Simulation summary

[PBE0-D3(BJ)//ωB97X-D3(BJ)] the gas-phase dissociation Nb(NtBu)Cl → NbCl + NtBu (remark: not checked against measurements): bond dissociation energy at 0 K = 5.27 eV
[ωB97M-V//ωB97X-D3(BJ)] the gas-phase dissociation CHBrI → CHBr + I (remark: not checked against measurements; a ground state's spin is unsure): bond dissociation energy at 0 K = 2.30 eV
[ωB97M-V//ωB97X-D3(BJ)] the gas-phase dissociation ZrCp(NMe2)2 → Zr(NMe2)2 + Cp (remark: not checked against measurements; a ground state's spin is unsure; spin-contaminated): bond dissociation energy at 0 K = 4.50 eV
[PBE0-D3(BJ)//ωB97X-D3(BJ)] gas-phase dissociation MnMe(CO) → MnMe + CO (remark: not checked against measurements; a structure keeps a stray imaginary mode; a ground state's spin is unsure): bond dissociation energy at 0 K = 0.92 eV
[CCSD(T)//ωB97X-D3(BJ)] the gas-phase dissociation HMe-amd → CH3NC(CH3)NH + CH3, parent molecule: N,N'-dimethylacetamidine (remark: not checked against measurements): bond dissociation energy at 0 K = 3.33 eV
[PBE0-D3(BJ)//ωB97X-D3(BJ)] gas-phase dissociation SnCl2(OtBu) → SnCl2 + OtBu (remark: not checked against measurements): bond dissociation energy at 0 K = 1.37 eV
[B2GP-PLYP-D3(BJ)//ωB97X-D3(BJ)] AlH(NH3)(g) dissociating to AlH(g) and NH3(g) (remark: not checked against measurements): bond dissociation energy at 0 K = 0.50 eV
[r2SCAN-D4//ωB97X-D3(BJ)] gas-phase dissociation [AlMe2Cl]2 → AlMe2Cl + AlMe2Cl (remark: not checked against measurements): bond dissociation energy at 0 K = 1.33 eV
[ωB97M-V//ωB97X-D3(BJ)] reaction CH3CF=CH2(g) → CH2CFCH2(g) + H(g), parent molecule: 2-fluoropropene (remark: not checked against measurements): bond dissociation energy at 0 K = 3.78 eV
[B2GP-PLYP-D3(BJ)//ωB97X-D3(BJ)] the gas-phase dissociation GeMe3(CF3) → GeMe3 + CF3 (remark: not checked against measurements): bond dissociation energy at 0 K = 3.52 eV
[PBE0-D3(BJ)//ωB97X-D3(BJ)] removal of one chlorine atom from an isolated ScCl2Br molecule to leave ScClBr (remark: not checked against measurements): bond dissociation energy at 0 K = 5.16 eV
[PBE0-D3(BJ)//ωB97X-D3(BJ)] the gas-phase dissociation RuH(PF3)4 → Ru(PF3)4 + H (remark: not checked against measurements): bond dissociation energy at 0 K = 2.73 eV
[B2GP-PLYP-D3(BJ)//ωB97X-D3(BJ)] gas-phase dissociation SnMe3(CH2Ph) → SnMe2(CH2Ph) + CH3 (remark: not checked against measurements): bond dissociation energy at 0 K = 2.88 eV
[r2SCAN-D4//ωB97X-D3(BJ)] gas-phase dissociation HiPr-amd → CH3CHNC(CH3)NHCH(CH3)2 + CH3, parent molecule: N,N'-diisopropylacetamidine (remark: not checked against measurements): bond dissociation energy at 0 K = 2.73 eV
[ωB97M-V//ωB97X-D3(BJ)] the gas-phase dissociation SnEtCl → SnEt + Cl (remark: not checked against measurements): bond dissociation energy at 0 K = 4.00 eV
[B2GP-PLYP-D3(BJ)//ωB97X-D3(BJ)] the gas-phase dissociation Ta(SH) → Ta + SH (remark: not checked against measurements; a ground state's spin is unsure; spin-contaminated; an atom's spin-orbit lowering may be too small): bond dissociation energy at 0 K = 3.28 eV